When Pnma CaTiO3(001) on F-43m GaP(110) is calculated with r2SCAN+rVV10 with HSE06 band edges, the valence offset (film less substrate) is -3.41 eV and the conduction offset (film less substrate) is -1.70 eV. We ran r2SCAN+rVV10 with HSE06 band edges on the BN(0001) [P63/mmc]/CuInS2(101) [I-42d] heterojunction and found that its valence offset (film less substrate) is -1.26 eV and its conduction offset (film less substrate) is 3.07 eV. We ran r2SCAN+rVV10 with HSE06 band edges on the SnO2(101) [P42/mnm]/Al4CO4(010) [Cmc21] heterojunction and found that its valence offset (film less substrate) is -0.399 eV and its conduction offset (film less substrate) is -2.75 eV. We ran r2SCAN+rVV10 with HSE06 band edges on the InAs(110) [F-43m]/CuI(110) [F-43m] heterojunction and found that its valence offset (film less substrate) is 0.336 eV and its conduction offset (film less substrate) is -1.93 eV. When Pna21 ZnCl2(010) on F-43m CdTe(110) is calculated with r2SCAN+rVV10 with HSE06 band edges, the valence offset (film less substrate) is -2.42 eV and the conduction offset (film less substrate) is 1.85 eV. We ran r2SCAN+rVV10 with HSE06 band edges on the MgCl2(0001) [P-3m1]/Ba5Ta4O15(0001) [P-3m1] heterojunction and found that its valence offset (film less substrate) is -3.02 eV and its conduction offset (film less substrate) is -0.362 eV. When the Ag2GeO3(011) [P212121]/CdZnTe2(100) [P-4m2] [zincblende (110)] heterojunction is calculated with r2SCAN+rVV10 with HSE06 band edges, the valence offset (film less substrate) is -0.751 eV and the conduction offset (film less substrate) is -1.04 eV. When the NaBr(100) [Fm-3m]/Ag2GeS3(110) [Cmc21] heterojunction is calculated with r2SCAN+rVV10 with HSE06 band edges, the valence offset (film less substrate) is -1.41 eV and the conduction offset (film less substrate) is 2.31 eV. When the InSe(0001) [P-6m2]/ScVO4(100) [I41/amd] heterojunction is calculated with r2SCAN+rVV10 with HSE06 band edges, the valence offset (film less substrate) is 3.35 eV and the conduction offset (film less substrate) is 0.309 eV. When the MgF2(100) [P42/mnm]/CaMg2N2(0001) [P-3m1] heterojunction is calculated with r2SCAN+rVV10 with HSE06 band edges, the valence offset (film less substrate) is -6.23 eV and the conduction offset (film less substrate) is 0.0924 eV. When the AlN(11-20) [P63mc]/FeAs2(010) [Pnnm] heterojunction, lattice match 3 is calculated with r2SCAN+rVV10 with HSE06 band edges, the valence offset (film less substrate) is -1.68 eV and the conduction offset (film less substrate) is 2.64 eV. We ran r2SCAN+rVV10 with HSE06 band edges on the GaP(110) [F-43m]/AlAs(110) [F-43m] heterojunction and found that its valence offset (film less substrate) is 0.0306 eV and its conduction offset (film less substrate) is 0.263 eV.